Within r2SCAN+rVV10, C11H14ClN3O2S (space group P-1) is found to have a dE_g/dP of -102 meV/GPa, a calculated V(dE_g/dV) of 1.25 eV, a calculated derivative of the smallest direct gap with respect to ln V of 1.19 eV and a bulk modulus under hydrostatic loading of 12.2 GPa.
Within r²SCAN, LaAlF6 (space group Fm-3m) is found to have a dE_g/dP of 105 meV/GPa, a calculated V(dE_g/dV) of -9.14 eV, a calculated derivative of the smallest direct gap with respect to ln V of -9.14 eV and a bulk modulus under hydrostatic loading of 86.9 GPa.
Within r²SCAN, AgIrF6 (space group R-3) is found to have a dE_g/dP of -27.5 meV/GPa, a calculated V(dE_g/dV) of 0.54 eV, a calculated derivative of the smallest direct gap with respect to ln V of 0.39 eV, a slope of ln(magnetic moment) vs. ln(volume) of 0.38 and a bulk modulus under hydrostatic loading of 19.5 GPa.
Al4SbAs3 (space group P-43m) was studied in r2SCAN+rVV10, where its dE_g/dP equals -10.3 meV/GPa, its calculated V(dE_g/dV) equals 0.73 eV, its calculated derivative of the smallest direct gap with respect to ln V equals 0.73 eV and its bulk modulus under hydrostatic loading equals 71.1 GPa.
BaSn2O3 (space group Pnn2) was studied in r²SCAN, where its dE_g/dP equals -85.6 meV/GPa, its calculated V(dE_g/dV) equals 3.55 eV, its calculated derivative of the smallest direct gap with respect to ln V equals 3.86 eV and its bulk modulus under hydrostatic loading equals 41.4 GPa.
Within r2SCAN+U, CsV2O5 (space group P21/c) is found to have a dE_g/dP of -25.7 meV/GPa, a calculated V(dE_g/dV) of 0.59 eV, a calculated derivative of the smallest direct gap with respect to ln V of 0.60 eV, a slope of ln(magnetic moment) vs. ln(volume) of 0.01 and a bulk modulus under hydrostatic loading of 23.2 GPa.
C6H8Na2O11S2 (space group P-1) was studied in r2SCAN+rVV10, where its dE_g/dP equals -21.1 meV/GPa, its calculated V(dE_g/dV) equals 0.54 eV, its calculated derivative of the smallest direct gap with respect to ln V equals 0.92 eV and its bulk modulus under hydrostatic loading equals 25.4 GPa.
Ge2OF4 (space group Cc) was studied in r2SCAN+rVV10, where its dE_g/dP equals -189 meV/GPa, its calculated V(dE_g/dV) equals 2.10 eV, its calculated derivative of the smallest direct gap with respect to ln V equals 1.69 eV and its bulk modulus under hydrostatic loading equals 11.1 GPa.
Within r2SCAN+U+rVV10, Ni3(PO4)2·8H2O (space group C2/m) is found to have a dE_g/dP of 13.1 meV/GPa, a calculated V(dE_g/dV) of -0.70 eV, a calculated derivative of the smallest direct gap with respect to ln V of -0.70 eV, a slope of ln(magnetic moment) vs. ln(volume) of -0.01 and a bulk modulus under hydrostatic loading of 53.4 GPa.
Within r²SCAN, CsAsF4 (space group P21) is found to have a dE_g/dP of -41.7 meV/GPa, a calculated V(dE_g/dV) of 0.59 eV, a calculated derivative of the smallest direct gap with respect to ln V of 0.61 eV and a bulk modulus under hydrostatic loading of 14.2 GPa.
Ag2SnGeS4 (space group Pmn21) was studied in r²SCAN, where its dE_g/dP equals 37.7 meV/GPa, its calculated V(dE_g/dV) equals -1.56 eV, its calculated derivative of the smallest direct gap with respect to ln V equals 0.02 eV and its bulk modulus under hydrostatic loading equals 41.4 GPa.
Within r2SCAN+rVV10, MgIn2Se4 (space group P-42m) is found to have a dE_g/dP of 48.7 meV/GPa, a calculated V(dE_g/dV) of -1.78 eV, a calculated derivative of the smallest direct gap with respect to ln V of -1.78 eV and a bulk modulus under hydrostatic loading of 36.6 GPa.